Calculated properties

AgLuO2 (space group P63/mmc) by r2SCAN+D3(BJ) -> volume 15 Å³ per atom
gamma-GeN4Si2, at p = 5 GPa by PET-OMat-S (machine-learned potential) -> volume 9 Å³ per atom
H3Na2Rb (space group Immm) by HSE06 -> volume 18 Å³ per atom
InO2Y (space group P63/mmc) by SevenNet-0 (machine-learned potential) (remark: doubtful: it relaxed to a cell whose proportions differ from the given one's by over 8%) -> volume 17 Å³ per atom
CoGe2IrLa2 (space group P-4m2) by HSE06 (remark: doubtful) -> volume 22 Å³ per atom
LiYS2 (space group I41/amd) by PBEsol -> volume 20 Å³ per atom
Al2ScSi2 (space group P-3m1) by HSE06 -> volume 18 Å³ per atom
K2Ca2SbBi (space group P4mm) by SevenNet-0 (machine-learned potential) -> volume 41 Å³ per atom